* amorphous indium gallium zinc oxide with an atomic ratio of In:Ga:Zn = 3:1:1, In atom (with a share of the trapped electrons; neighbours O at 2.15, 2.18, 2.24 and 2.26 Å; nearest metal Zn at 2.68 Å; 3.42 Å from the defect) at interstitial H (charge -1; as a hydroxyl; nearest metals In at 2.3 Å, Zn at 2.3 Å, Zn at 2.6 Å, In at 2.7 Å and In at 2.8 Å): r2SCAN ΔSCF (remark: not checked against measurements; a learned potential made the glass; it may ionize in a larger cell; metals trap two of the electrons, and in HSE06 such forms are almost never as stable as charge +1; without the cell's charged background, about 0.2 eV higher per unit of positive charge) indium 3d core-level binding energy minus its mean value in the film without defects -0.45 eV
* In-Zn-O in the amorphous phase (In:Zn at. ratio 5:1), In atom (with a share of the trapped electrons; neighbours O at 2.05, 2.19 and 2.34 Å; nearest metal In at 2.97 Å; 2.4 Å from the defect) at interstitial H (charge -1; as a hydroxyl; nearest metals Zn at 2.2 Å, In at 2.4 Å, In at 2.5 Å, In at 2.7 Å and In at 3.1 Å): HSE06 ΔSCF on r2SCAN geometries (remark: not checked against measurements; a learned potential made the glass; the structure isn't a minimum in HSE06; it may ionize in a larger cell; metals trap two of the electrons, and in HSE06 such forms are almost never as stable as charge +1; includes a lasting rearrangement of the glass; without the cell's charged background, about 0.2 eV higher per unit of positive charge) indium 3d core-level binding energy minus its mean value in the film without defects -0.30 eV
* amorphous indium gallium zinc oxide with an atomic ratio of In:Ga:Zn = 10:1:1, In atom (neighbours O at 2.05, 2.06, 2.13, 2.24 and 2.25 Å; nearest metal In at 3.10 Å; 3.58 Å from the defect) at an O vacancy (charge +2; the missing O was bonded to 2 In and 1 Ga; nearest metals Ga at 1.3 Å, In at 2.4 Å, In at 2.5 Å, Zn at 2.9 Å and In at 3.3 Å): LAK ΔSCF on r2SCAN geometries (remark: not checked against measurements; a learned potential made the glass; includes a lasting rearrangement of the glass; without the cell's charged background, about 0.2 eV higher per unit of positive charge) indium 3d core-level binding energy minus its mean value in the film without defects -0.19 eV
* In-Zn-O in the amorphous phase (In:Zn at. ratio 1:2), In atom (with a share of the trapped electrons; neighbours O at 2.15, 2.21, 2.28, 2.31 and 2.34 Å; nearest metal Zn at 2.74 Å; 1.95 Å from the defect) at an O vacancy (charge 0; the missing O was bonded to 3 In and 2 Zn; nearest metals Zn at 1.6 Å, In at 1.9 Å, In at 2.4 Å, Zn at 2.4 Å and In at 2.7 Å): LAK ΔSCF on r2SCAN geometries (remark: not checked against measurements; a learned potential made the glass; includes a lasting rearrangement of the glass) indium 3d core-level binding energy minus its mean value in the film without defects -0.47 eV